r2SCAN meta-GGA run on AuCu3Pd2Pt2 in #69 (remark: doubtful) finished: energy of mixing from Pt2AuCu5 and Pt2AuPd5 in the I4/mmm structure = -1.147 meV/atom